Relaxed structures from a DFT study of the Pd adatom on Si-terminated MnP-type PdSi(001)

They can include metastable forms and reference structures, such as a clean host or a free molecule. Learned potentials proposed many of the starting structures, and made any amorphous part.

A slab (Pd72Si84), relaxed in r2SCAN with the first 72 atoms held:
156
Lattice="10.3501 -11.1664 0 10.3501 11.1664 0 0 0 24" pbc="T T F"
Si 7.763 -6.566 6.5
Si 11.213 -6.566 6.5
Si 4.313 -0.982 6.5
Si 7.763 -0.982 6.5
Si 11.213 -0.982 6.5
Si 14.663 -0.982 6.5
Si 18.113 -0.982 6.5
Si 4.313 4.601 6.5
Si 7.763 4.601 6.5
Si 11.213 4.601 6.5
Si 14.663 4.601 6.5
Si 11.213 10.184 6.5
Pd 9.488 -8.358 7.228
Pd 12.938 -8.358 7.228
Pd 2.587 -2.775 7.228
Pd 6.038 -2.775 7.228
Pd 9.488 -2.775 7.228
Pd 12.938 -2.775 7.228
Pd 16.388 -2.775 7.228
Pd 6.038 2.808 7.228
Pd 9.488 2.808 7.228
Pd 12.938 2.808 7.228
Pd 16.388 2.808 7.228
Pd 9.488 8.391 7.228
Pd 6.038 -5.567 7.951
Pd 9.488 -5.567 7.951
Pd 12.938 -5.567 7.951
Pd 2.587 0.016 7.951
Pd 6.038 0.016 7.951
Pd 9.488 0.016 7.951
Pd 12.938 0.017 7.951
Pd 16.388 0.017 7.951
Pd 19.838 0.017 7.951
Pd 6.038 5.6 7.951
Pd 9.488 5.6 7.951
Pd 12.938 5.6 7.951
Si 11.213 -9.357 8.679
Si 4.313 -3.774 8.679
Si 7.763 -3.774 8.679
Si 11.213 -3.774 8.679
Si 14.663 -3.774 8.679
Si 4.313 1.809 8.679
Si 7.763 1.809 8.679
Si 11.213 1.809 8.679
Si 14.663 1.809 8.679
Si 18.113 1.809 8.679
Si 7.763 7.393 8.679
Si 11.213 7.393 8.679
Si 9.488 -7.393 9.565
Si 12.938 -7.393 9.565
Si 2.587 -1.809 9.565
Si 6.038 -1.809 9.565
Si 9.488 -1.809 9.565
Si 12.938 -1.809 9.565
Si 16.388 -1.809 9.565
Si 6.038 3.774 9.565
Si 9.488 3.774 9.565
Si 12.938 3.774 9.565
Si 16.388 3.774 9.565
Si 9.488 9.357 9.565
Pd 7.763 -5.6 10.294
Pd 11.213 -5.6 10.294
Pd 14.663 -5.6 10.294
Pd 0.863 -0.016 10.294
Pd 4.313 -0.017 10.294
Pd 7.763 -0.016 10.294
Pd 11.213 -0.017 10.294
Pd 14.663 -0.017 10.294
Pd 18.113 -0.017 10.294
Pd 7.763 5.567 10.294
Pd 11.213 5.567 10.294
Pd 14.663 5.567 10.294
Pd 11.213 -8.386 10.966
Pd 4.313 -2.803 10.966
Pd 7.763 -2.803 10.966
Pd 11.213 -2.803 10.966
Pd 14.663 -2.803 10.966
Pd 4.313 2.78 10.966
Pd 7.763 2.78 10.966
Pd 11.213 2.78 10.966
Pd 14.663 2.78 10.966
Pd 18.113 2.78 10.966
Pd 7.763 8.363 10.966
Pd 11.213 8.363 10.966
Si 9.488 -10.214 11.766
Si 6.038 -4.631 11.766
Si 9.488 -4.631 11.766
Si 12.938 -4.631 11.766
Si 16.388 -4.631 11.766
Si 2.587 0.952 11.766
Si 6.038 0.952 11.766
Si 9.488 0.952 11.766
Si 12.938 0.952 11.766
Si 16.388 0.952 11.766
Si 9.488 6.535 11.766
Si 12.938 6.535 11.766
Si 7.763 -6.565 12.688
Si 11.213 -6.565 12.688
Si 4.313 -0.982 12.688
Si 7.763 -0.982 12.688
Si 11.213 -0.982 12.688
Si 14.663 -0.982 12.688
Si 18.113 -0.982 12.688
Si 4.313 4.601 12.688
Si 7.763 4.601 12.688
Si 11.213 4.601 12.688
Si 14.663 4.601 12.688
Si 11.213 10.185 12.688
Pd 9.488 -8.32 13.216
Pd 12.938 -8.32 13.216
Pd 2.587 -2.736 13.216
Pd 6.038 -2.736 13.216
Pd 9.488 -2.736 13.216
Pd 12.938 -2.736 13.216
Pd 16.388 -2.736 13.216
Pd 6.038 2.847 13.216
Pd 9.488 2.847 13.216
Pd 12.938 2.847 13.216
Pd 16.388 2.847 13.216
Pd 9.488 8.43 13.216
Pd 6.038 -5.555 14.173
Pd 9.488 -5.556 14.173
Pd 12.938 -5.555 14.173
Pd 2.587 0.028 14.173
Pd 6.038 0.028 14.173
Pd 9.488 0.028 14.173
Pd 12.938 0.028 14.173
Pd 16.388 0.028 14.173
Pd 19.838 0.028 14.173
Pd 6.038 5.611 14.173
Pd 9.488 5.611 14.173
Pd 12.938 5.611 14.173
Si 11.213 -9.316 14.89
Si 4.313 -3.732 14.89
Si 7.763 -3.732 14.89
Si 11.213 -3.732 14.89
Si 14.663 -3.732 14.89
Si 4.313 1.851 14.89
Si 7.763 1.851 14.89
Si 11.213 1.851 14.89
Si 14.663 1.851 14.89
Si 18.113 1.851 14.89
Si 7.763 7.434 14.89
Si 11.213 7.434 14.89
Si 9.488 -7.676 15.589
Si 12.938 -7.676 15.589
Si 2.587 -2.093 15.589
Si 6.038 -2.093 15.589
Si 9.488 -2.093 15.589
Si 12.938 -2.093 15.589
Si 16.388 -2.093 15.589
Si 6.038 3.49 15.589
Si 9.488 3.49 15.589
Si 12.938 3.49 15.589
Si 16.388 3.49 15.589
Si 9.488 9.073 15.589

A slab (Pd73Si84), relaxed in r2SCAN with the first 72 atoms held:
157
Lattice="10.3501 -11.1664 0 10.3501 11.1664 0 0 0 24" pbc="T T F"
Si 7.763 -6.566 6.5
Si 11.213 -6.566 6.5
Si 4.313 -0.982 6.5
Si 7.763 -0.982 6.5
Si 11.213 -0.982 6.5
Si 14.663 -0.982 6.5
Si 18.113 -0.982 6.5
Si 4.313 4.601 6.5
Si 7.763 4.601 6.5
Si 11.213 4.601 6.5
Si 14.663 4.601 6.5
Si 11.213 10.184 6.5
Pd 9.488 -8.358 7.228
Pd 12.938 -8.358 7.228
Pd 2.587 -2.775 7.228
Pd 6.038 -2.775 7.228
Pd 9.488 -2.775 7.228
Pd 12.938 -2.775 7.228
Pd 16.388 -2.775 7.228
Pd 6.038 2.808 7.228
Pd 9.488 2.808 7.228
Pd 12.938 2.808 7.228
Pd 16.388 2.808 7.228
Pd 9.488 8.391 7.228
Pd 6.038 -5.567 7.951
Pd 9.488 -5.567 7.951
Pd 12.938 -5.567 7.951
Pd 2.587 0.016 7.951
Pd 6.038 0.016 7.951
Pd 9.488 0.016 7.951
Pd 12.938 0.017 7.951
Pd 16.388 0.017 7.951
Pd 19.838 0.017 7.951
Pd 6.038 5.6 7.951
Pd 9.488 5.6 7.951
Pd 12.938 5.6 7.951
Si 11.213 -9.357 8.679
Si 4.313 -3.774 8.679
Si 7.763 -3.774 8.679
Si 11.213 -3.774 8.679
Si 14.663 -3.774 8.679
Si 4.313 1.809 8.679
Si 7.763 1.809 8.679
Si 11.213 1.809 8.679
Si 14.663 1.809 8.679
Si 18.113 1.809 8.679
Si 7.763 7.393 8.679
Si 11.213 7.393 8.679
Si 9.488 -7.393 9.565
Si 12.938 -7.393 9.565
Si 2.587 -1.809 9.565
Si 6.038 -1.809 9.565
Si 9.488 -1.809 9.565
Si 12.938 -1.809 9.565
Si 16.388 -1.809 9.565
Si 6.038 3.774 9.565
Si 9.488 3.774 9.565
Si 12.938 3.774 9.565
Si 16.388 3.774 9.565
Si 9.488 9.357 9.565
Pd 7.763 -5.6 10.294
Pd 11.213 -5.6 10.294
Pd 14.663 -5.6 10.294
Pd 0.863 -0.016 10.294
Pd 4.313 -0.017 10.294
Pd 7.763 -0.016 10.294
Pd 11.213 -0.017 10.294
Pd 14.663 -0.017 10.294
Pd 18.113 -0.017 10.294
Pd 7.763 5.567 10.294
Pd 11.213 5.567 10.294
Pd 14.663 5.567 10.294
Pd 14.677 -2.799 10.903
Pd 14.665 2.739 10.944
Pd 11.211 2.764 10.934
Pd 18.122 2.766 10.93
Pd 11.234 -8.372 10.961
Pd 7.759 -2.803 10.961
Pd 11.181 -2.809 11.003
Pd 4.311 2.769 10.976
Pd 7.739 2.775 10.952
Pd 7.812 8.358 11.011
Pd 11.207 8.351 11.006
Pd 4.289 -2.799 11.056
Si 12.931 -4.589 11.746
Si 16.388 -4.614 11.722
Si 9.492 0.967 11.749
Si 9.477 -10.191 11.752
Si 9.492 -4.652 11.841
Si 6.043 -4.642 11.775
Si 12.918 0.904 11.771
Si 16.404 0.92 11.768
Si 2.591 0.974 11.783
Si 6.037 0.954 11.791
Si 9.495 6.544 11.835
Si 12.928 6.531 11.808
Si 14.673 4.454 12.62
Si 4.323 4.603 12.644
Si 11.192 10.251 12.631
Si 7.806 -6.594 12.684
Si 11.288 -6.519 12.708
Si 18.102 -1.082 12.712
Si 7.755 -0.917 12.675
Si 14.679 -0.897 12.707
Si 11.177 4.547 12.691
Si 7.707 4.612 12.652
Si 4.312 -1.07 12.787
Si 11.183 -1.123 12.754
Pd 9.505 -8.255 13.165
Pd 13.099 -2.685 13.164
Pd 16.26 -2.733 13.174
Pd 12.895 2.776 13.195
Pd 16.454 2.808 13.185
Pd 9.459 2.891 13.156
Pd 12.934 -8.28 13.255
Pd 6.169 -2.826 13.313
Pd 9.275 -2.761 13.324
Pd 6.037 2.868 13.251
Pd 12.752 8.332 13.412
Pd 9.661 8.33 13.496
Pd 19.675 0.078 14.048
Pd 5.986 -5.724 14.145
Pd 13.104 -5.465 14.094
Pd 12.841 -0.004 14.145
Pd 9.602 0.061 14.106
Pd 13.004 5.381 14.146
Pd 6.006 5.693 14.11
Pd 16.477 0.029 14.185
Pd 2.584 0.126 14.155
Pd 6.057 0.091 14.179
Pd 9.338 5.561 14.216
Pd 9.621 -5.586 14.257
Si 4.283 -4.046 14.629
Si 4.314 1.787 14.721
Si 7.715 7.437 14.726
Si 7.72 -4.144 14.991
Si 14.661 -3.658 15.032
Si 14.694 1.763 14.955
Si 10.992 1.886 14.967
Si 18.32 1.884 14.998
Si 11.27 6.918 14.999
Si 10.978 9.877 15.152
Si 10.554 -3.581 15.342
Pd 4.374 -1.859 15.358
Si 12.014 -9.129 15.484
Si 9.919 -7.897 15.484
Si 12.65 -2.359 15.477
Si 7.095 1.998 15.454
Si 9.109 3.327 15.488
Si 16.512 -2.121 15.567
Si 12.879 3.221 15.578
Si 16.467 3.286 15.559
Si 5.577 3.791 15.648
Si 13.527 -7.345 15.689
Si 6.75 -2.099 15.746
Si 9.092 -1.746 15.669
Si 12.569 8.524 16.16

A slab (Pd73Si84), relaxed in r2SCAN with the first 72 atoms held:
157
Lattice="10.3501 -11.1664 0 10.3501 11.1664 0 0 0 24" pbc="T T F"
Si 7.763 -6.566 6.5
Si 11.213 -6.566 6.5
Si 4.313 -0.982 6.5
Si 7.763 -0.982 6.5
Si 11.213 -0.982 6.5
Si 14.663 -0.982 6.5
Si 18.113 -0.982 6.5
Si 4.313 4.601 6.5
Si 7.763 4.601 6.5
Si 11.213 4.601 6.5
Si 14.663 4.601 6.5
Si 11.213 10.184 6.5
Pd 9.488 -8.358 7.228
Pd 12.938 -8.358 7.228
Pd 2.587 -2.775 7.228
Pd 6.038 -2.775 7.228
Pd 9.488 -2.775 7.228
Pd 12.938 -2.775 7.228
Pd 16.388 -2.775 7.228
Pd 6.038 2.808 7.228
Pd 9.488 2.808 7.228
Pd 12.938 2.808 7.228
Pd 16.388 2.808 7.228
Pd 9.488 8.391 7.228
Pd 6.038 -5.567 7.951
Pd 9.488 -5.567 7.951
Pd 12.938 -5.567 7.951
Pd 2.587 0.016 7.951
Pd 6.038 0.016 7.951
Pd 9.488 0.016 7.951
Pd 12.938 0.017 7.951
Pd 16.388 0.017 7.951
Pd 19.838 0.017 7.951
Pd 6.038 5.6 7.951
Pd 9.488 5.6 7.951
Pd 12.938 5.6 7.951
Si 11.213 -9.357 8.679
Si 4.313 -3.774 8.679
Si 7.763 -3.774 8.679
Si 11.213 -3.774 8.679
Si 14.663 -3.774 8.679
Si 4.313 1.809 8.679
Si 7.763 1.809 8.679
Si 11.213 1.809 8.679
Si 14.663 1.809 8.679
Si 18.113 1.809 8.679
Si 7.763 7.393 8.679
Si 11.213 7.393 8.679
Si 9.488 -7.393 9.565
Si 12.938 -7.393 9.565
Si 2.587 -1.809 9.565
Si 6.038 -1.809 9.565
Si 9.488 -1.809 9.565
Si 12.938 -1.809 9.565
Si 16.388 -1.809 9.565
Si 6.038 3.774 9.565
Si 9.488 3.774 9.565
Si 12.938 3.774 9.565
Si 16.388 3.774 9.565
Si 9.488 9.357 9.565
Pd 7.763 -5.6 10.294
Pd 11.213 -5.6 10.294
Pd 14.663 -5.6 10.294
Pd 0.863 -0.016 10.294
Pd 4.313 -0.017 10.294
Pd 7.763 -0.016 10.294
Pd 11.213 -0.017 10.294
Pd 14.663 -0.017 10.294
Pd 18.113 -0.017 10.294
Pd 7.763 5.567 10.294
Pd 11.213 5.567 10.294
Pd 14.663 5.567 10.294
Pd 7.77 -8.379 10.946
Pd 4.332 -2.818 10.928
Pd 11.213 -2.819 10.935
Pd 11.214 2.781 10.93
Pd 11.191 8.309 10.949
Pd 11.219 -8.373 11.046
Pd 7.766 -2.8 10.952
Pd 14.677 -2.787 10.96
Pd 18.082 -2.808 10.972
Pd 4.304 2.767 11.011
Pd 7.71 2.766 11.017
Pd 14.705 2.773 10.998
Si 6.029 -4.597 11.74
Si 9.488 -10.203 11.751
Si 9.501 -4.622 11.757
Si 12.926 -4.607 11.753
Si 16.384 -4.598 11.763
Si 2.587 0.923 11.811
Si 9.497 0.948 11.755
Si 12.935 0.947 11.787
Si 6.037 0.963 11.818
Si 16.382 0.967 11.821
Si 9.482 6.498 11.793
Si 12.949 6.467 11.781
Si 14.574 -6.492 12.609
Si 11.204 10.058 12.575
Si 7.797 -6.459 12.683
Si 4.273 -1.026 12.681
Si 7.801 -0.997 12.696
Si 11.238 -1.019 12.658
Si 18.071 -0.97 12.677
Si 14.62 -0.938 12.714
Si 7.708 4.495 12.725
Si 14.773 4.484 12.729
Si 11.255 4.626 12.716
Si 11.131 -6.634 12.761
Pd 2.622 -2.802 13.158
Pd 6.017 -2.686 13.187
Pd 9.518 -2.703 13.184
Pd 12.953 -2.706 13.182
Pd 9.592 2.823 13.192
Pd 12.862 2.853 13.194
Pd 9.436 8.383 13.237
Pd 9.334 -8.381 13.3
Pd 16.359 -2.681 13.258
Pd 16.631 2.887 13.305
Pd 2.707 2.731 13.393
Pd 5.915 2.756 13.464
Pd 12.773 -5.508 14.047
Pd 5.992 -5.37 14.149
Pd 9.5 -5.39 14.131
Pd 19.928 -0.062 14.084
Pd 12.824 -0.013 14.136
Pd 13.163 5.507 14.139
Pd 5.996 5.691 14.124
Pd 2.424 -0.202 14.166
Pd 6.056 -0.039 14.2
Pd 9.572 -0.004 14.168
Pd 16.317 0.122 14.22
Pd 9.428 5.505 14.196
Si 11.214 -9.565 14.671
Si 7.798 1.739 14.704
Si 7.746 7.279 14.737
Si 4.181 -3.719 14.979
Si 11.346 -3.724 14.993
Si 7.762 -3.635 14.971
Si 4.179 1.39 14.982
Si 18.227 1.435 15.022
Si 11.255 1.834 15.026
Si 4.516 4.089 15.064
Si 15.257 2.095 15.239
Pd 11.059 -7.382 15.402
Si 15.382 -3.58 15.425
Si 10.464 7.432 15.385
Si 13.281 -2.375 15.537
Si 9.597 -2.162 15.549
Si 13.174 3.239 15.538
Si 12.527 8.704 15.489
Si 5.937 -2.187 15.563
Si 9.367 3.297 15.591
Si 16.746 3.945 15.635
Si 16.916 -1.831 15.667
Si 8.966 9.248 15.65
Si 8.697 -7.655 15.756
Si 2.851 2.992 16.193

A slab (Pd73Si84), relaxed in r2SCAN with the first 72 atoms held:
157
Lattice="10.3501 -11.1664 0 10.3501 11.1664 0 0 0 24" pbc="T T F"
Si 7.763 -6.566 6.5
Si 11.213 -6.566 6.5
Si 4.313 -0.982 6.5
Si 7.763 -0.982 6.5
Si 11.213 -0.982 6.5
Si 14.663 -0.982 6.5
Si 18.113 -0.982 6.5
Si 4.313 4.601 6.5
Si 7.763 4.601 6.5
Si 11.213 4.601 6.5
Si 14.663 4.601 6.5
Si 11.213 10.184 6.5
Pd 9.488 -8.358 7.228
Pd 12.938 -8.358 7.228
Pd 2.587 -2.775 7.228
Pd 6.038 -2.775 7.228
Pd 9.488 -2.775 7.228
Pd 12.938 -2.775 7.228
Pd 16.388 -2.775 7.228
Pd 6.038 2.808 7.228
Pd 9.488 2.808 7.228
Pd 12.938 2.808 7.228
Pd 16.388 2.808 7.228
Pd 9.488 8.391 7.228
Pd 6.038 -5.567 7.951
Pd 9.488 -5.567 7.951
Pd 12.938 -5.567 7.951
Pd 2.587 0.016 7.951
Pd 6.038 0.016 7.951
Pd 9.488 0.016 7.951
Pd 12.938 0.017 7.951
Pd 16.388 0.017 7.951
Pd 19.838 0.017 7.951
Pd 6.038 5.6 7.951
Pd 9.488 5.6 7.951
Pd 12.938 5.6 7.951
Si 11.213 -9.357 8.679
Si 4.313 -3.774 8.679
Si 7.763 -3.774 8.679
Si 11.213 -3.774 8.679
Si 14.663 -3.774 8.679
Si 4.313 1.809 8.679
Si 7.763 1.809 8.679
Si 11.213 1.809 8.679
Si 14.663 1.809 8.679
Si 18.113 1.809 8.679
Si 7.763 7.393 8.679
Si 11.213 7.393 8.679
Si 9.488 -7.393 9.565
Si 12.938 -7.393 9.565
Si 2.587 -1.809 9.565
Si 6.038 -1.809 9.565
Si 9.488 -1.809 9.565
Si 12.938 -1.809 9.565
Si 16.388 -1.809 9.565
Si 6.038 3.774 9.565
Si 9.488 3.774 9.565
Si 12.938 3.774 9.565
Si 16.388 3.774 9.565
Si 9.488 9.357 9.565
Pd 7.763 -5.6 10.294
Pd 11.213 -5.6 10.294
Pd 14.663 -5.6 10.294
Pd 0.863 -0.016 10.294
Pd 4.313 -0.017 10.294
Pd 7.763 -0.016 10.294
Pd 11.213 -0.017 10.294
Pd 14.663 -0.017 10.294
Pd 18.113 -0.017 10.294
Pd 7.763 5.567 10.294
Pd 11.213 5.567 10.294
Pd 14.663 5.567 10.294
Pd 4.322 -2.823 10.935
Pd 7.786 -2.796 10.95
Pd 14.64 -2.796 10.95
Pd 11.213 2.781 10.901
Pd 7.754 8.343 10.935
Pd 7.767 -8.382 10.984
Pd 11.213 -8.392 11
Pd 11.213 -2.814 10.985
Pd 4.308 2.784 10.983
Pd 7.745 2.778 10.992
Pd 14.68 2.778 10.992
Pd 11.212 8.344 10.961
Si 9.482 0.987 11.746
Si 12.943 0.987 11.746
Si 6.041 -4.625 11.758
Si 9.476 -4.628 11.785
Si 12.949 -4.628 11.786
Si 16.385 -4.625 11.758
Si 2.588 0.922 11.78
Si 6.044 0.943 11.808
Si 16.381 0.943 11.807
Si 19.838 0.922 11.78
Si 9.476 6.516 11.777
Si 12.95 6.516 11.777
Si 11.213 -1.005 12.647
Si 11.213 -6.625 12.731
Si 7.764 -6.535 12.688
Si 4.374 -1.041 12.659
Si 18.051 -1.04 12.658
Si 7.827 -0.94 12.694
Si 14.598 -0.94 12.694
Si 7.772 4.529 12.715
Si 14.653 4.53 12.714
Si 4.311 4.632 12.688
Si 11.213 4.663 12.695
Si 11.212 10.076 12.692
Pd 2.647 -2.761 13.198
Pd 6.089 -2.699 13.159
Pd 16.337 -2.699 13.159
Pd 9.613 2.893 13.174
Pd 12.812 2.893 13.174
Pd 9.427 8.406 13.199
Pd 9.463 -8.418 13.291
Pd 9.45 -2.73 13.258
Pd 12.975 -2.73 13.258
Pd 2.613 2.749 13.291
Pd 5.954 2.822 13.294
Pd 16.469 2.822 13.293
Pd 5.926 -5.55 14.109
Pd 9.639 0.093 14.082
Pd 12.786 0.093 14.082
Pd 6.149 5.618 14.109
Pd 9.463 -5.496 14.184
Pd 12.962 -5.496 14.184
Pd 2.634 -0.121 14.17
Pd 19.79 -0.121 14.17
Pd 6.123 -0.025 14.22
Pd 16.302 -0.026 14.219
Pd 9.434 5.585 14.152
Pd 12.992 5.586 14.152
Si 11.213 -3.776 14.675
Si 11.213 -9.704 14.792
Si 4.318 1.596 14.823
Si 18.105 1.598 14.819
Si 4.54 -3.703 14.968
Si 11.212 1.866 14.981
Si 11.212 7.342 15.009
Si 7.532 7.465 14.968
Pd 11.213 -7.443 15.335
Si 7.151 1.937 15.355
Si 15.273 1.935 15.355
Si 8.494 -3.574 15.502
Si 13.93 -3.574 15.503
Si 6.452 -2.295 15.486
Si 15.97 -2.293 15.485
Si 9.242 3.22 15.501
Si 13.182 3.22 15.502
Si 2.664 -2.339 15.573
Si 9.409 8.828 15.574
Si 8.839 -7.492 15.659
Si 13.588 -7.496 15.661
Si 10.008 -1.79 15.681
Si 12.416 -1.79 15.682
Si 5.636 3.742 15.674
Si 16.79 3.738 15.675

A slab (Pd73Si84), relaxed in r2SCAN with the first 72 atoms held:
157
Lattice="10.3501 -11.1664 0 10.3501 11.1664 0 0 0 24" pbc="T T F"
Si 7.763 -6.566 6.5
Si 11.213 -6.566 6.5
Si 4.313 -0.982 6.5
Si 7.763 -0.982 6.5
Si 11.213 -0.982 6.5
Si 14.663 -0.982 6.5
Si 18.113 -0.982 6.5
Si 4.313 4.601 6.5
Si 7.763 4.601 6.5
Si 11.213 4.601 6.5
Si 14.663 4.601 6.5
Si 11.213 10.184 6.5
Pd 9.488 -8.358 7.228
Pd 12.938 -8.358 7.228
Pd 2.587 -2.775 7.228
Pd 6.038 -2.775 7.228
Pd 9.488 -2.775 7.228
Pd 12.938 -2.775 7.228
Pd 16.388 -2.775 7.228
Pd 6.038 2.808 7.228
Pd 9.488 2.808 7.228
Pd 12.938 2.808 7.228
Pd 16.388 2.808 7.228
Pd 9.488 8.391 7.228
Pd 6.038 -5.567 7.951
Pd 9.488 -5.567 7.951
Pd 12.938 -5.567 7.951
Pd 2.587 0.016 7.951
Pd 6.038 0.016 7.951
Pd 9.488 0.016 7.951
Pd 12.938 0.017 7.951
Pd 16.388 0.017 7.951
Pd 19.838 0.017 7.951
Pd 6.038 5.6 7.951
Pd 9.488 5.6 7.951
Pd 12.938 5.6 7.951
Si 11.213 -9.357 8.679
Si 4.313 -3.774 8.679
Si 7.763 -3.774 8.679
Si 11.213 -3.774 8.679
Si 14.663 -3.774 8.679
Si 4.313 1.809 8.679
Si 7.763 1.809 8.679
Si 11.213 1.809 8.679
Si 14.663 1.809 8.679
Si 18.113 1.809 8.679
Si 7.763 7.393 8.679
Si 11.213 7.393 8.679
Si 9.488 -7.393 9.565
Si 12.938 -7.393 9.565
Si 2.587 -1.809 9.565
Si 6.038 -1.809 9.565
Si 9.488 -1.809 9.565
Si 12.938 -1.809 9.565
Si 16.388 -1.809 9.565
Si 6.038 3.774 9.565
Si 9.488 3.774 9.565
Si 12.938 3.774 9.565
Si 16.388 3.774 9.565
Si 9.488 9.357 9.565
Pd 7.763 -5.6 10.294
Pd 11.213 -5.6 10.294
Pd 14.663 -5.6 10.294
Pd 0.863 -0.016 10.294
Pd 4.313 -0.017 10.294
Pd 7.763 -0.016 10.294
Pd 11.213 -0.017 10.294
Pd 14.663 -0.017 10.294
Pd 18.113 -0.017 10.294
Pd 7.763 5.567 10.294
Pd 11.213 5.567 10.294
Pd 14.663 5.567 10.294
Pd 11.184 -2.8 10.946
Pd 7.766 2.784 10.932
Pd 14.651 2.78 10.935
Pd 11.214 8.344 10.943
Pd 11.223 -8.386 10.969
Pd 4.336 -2.804 10.954
Pd 7.797 -2.804 11.012
Pd 14.648 -2.813 10.952
Pd 4.29 2.774 10.964
Pd 11.214 2.783 10.96
Pd 18.137 2.753 10.973
Pd 7.756 8.365 10.974
Si 6.031 0.971 11.747
Si 9.488 0.975 11.741
Si 6.025 -4.644 11.809
Si 9.505 -4.598 11.788
Si 12.932 -4.631 11.773
Si 16.388 -4.642 11.775
Si 2.597 0.931 11.803
Si 16.387 0.919 11.794
Si 19.827 0.929 11.8
Si 12.945 0.951 11.762
Si 9.485 6.535 11.77
Si 12.944 6.512 11.793
Si 7.764 -6.663 12.656
Si 11.224 -6.54 12.694
Si 4.363 -0.953 12.687
Si 7.803 -1.012 12.688
Si 14.596 -1.036 12.681
Si 18.085 -1.027 12.744
Si 11.185 -0.901 12.691
Si 11.186 4.545 12.685
Si 4.319 4.563 12.656
Si 7.738 4.63 12.716
Si 14.67 4.601 12.73
Si 11.249 10.118 12.676
Pd 16.351 -2.758 13.213
Pd 2.626 -2.724 13.167
Pd 12.838 -2.692 13.163
Pd 12.992 2.832 13.207
Pd 16.335 2.839 13.177
Pd 6.065 2.885 13.163
Pd 9.432 2.879 13.188
Pd 9.523 8.422 13.211
Pd 9.558 -8.355 13.271
Pd 12.904 -8.345 13.267
Pd 5.994 -2.74 13.252
Pd 9.643 -2.725 13.344
Pd 9.366 -5.571 14.072
Pd 13.083 -5.565 14.09
Pd 16.213 -0.076 14.147
Pd 6.173 0.078 14.079
Pd 9.419 0.156 14.137
Pd 12.796 5.513 14.141
Pd 5.944 5.587 14.147
Pd 6.146 -5.67 14.201
Pd 2.654 -0.056 14.206
Pd 19.873 -0.073 14.202
Pd 12.921 0.061 14.168
Pd 9.495 5.611 14.171
Si 7.757 -3.79 14.63
Si 11.255 -9.537 14.806
Si 14.422 -3.666 14.909
Si 11.182 1.885 14.943
Si 11.402 7.411 14.947
Si 14.779 1.806 14.979
Si 7.654 1.925 14.961
Si 7.756 7.398 14.978
Si 18.764 1.837 15.347
Si 3.704 1.872 15.365
Si 5.115 -3.731 15.465
Si 3.041 -2.442 15.49
Si 12.61 -2.069 15.476
Si 16.729 3.148 15.513
Si 5.693 3.251 15.497
Si 16.27 -2.293 15.586
Si 12.998 3.332 15.585
Si 9.414 3.46 15.551
Si 9.579 8.858 15.59
Si 9.976 -7.601 15.687
Si 12.508 -7.543 15.679
Si 10.645 -3.39 15.719
Si 6.567 -1.871 15.677
Si 8.984 -1.753 15.655
Pd 11.185 -5.662 16.187
